Simulation summary

Formula  Space group  System  Theory  Remark  Result  measured
Co2Al5  P63/mmc  -  PBEsol  -  formation energy -0.48 eV/atom  formation enthalpy -70 kcal/mol (hexagonal)
FeCo2Ni4  R-3m  -  MACE-MPA-0 (machine-learned potential)  -  shear modulus (Hill average) 92.36 GPa; Young's modulus (Hill average) 239.6 GPa; elastic constant C11 344.7 GPa; elastic constant C12 134.1 GPa; elastic constant C13 110.8 GPa; elastic constant C33 371.6 GPa  -
TaMoN2 (11-20)  P63/mmc  d_slab = 4.4 Å  rev-vdW-DF2  -  density of states within about 0.2 eV of the Fermi level 0.810 states/eV per atom  -
In3Te4  R-3m  -  PBE+D3(BJ)  -  lattice constant a 4.285 Å; lattice constant c 39.90 Å; density 6.711 g/cm³; mean distance to the nearest neighbour 2.950 Å; mean spacing of the layers 13.30 Å  a = 4.27, c = 40.9 Å (hR7)
MgZnO2 (11-20)  R3m  d_slab = 9.7 Å  PBE+D3(BJ)  doubtful: it includes the strain energy of another functional's geometry  surface energy 1.65 J/m2  -
TlBPAs  R3m  -  PBEsol  -  lattice constant a 3.746 Å; lattice constant c 19.47 Å  -
iron (Fe)  Fm-3m  (111) surface, d_slab = 9.8 Å  LDA  doubtful  density of states within about 0.2 eV of the Fermi level 1.729 states/eV per atom  -
indium monotelluride (InTe)  P63/mmc  2D sheet, 1 monolayer  PW91  -  electron affinity 3.90 eV  -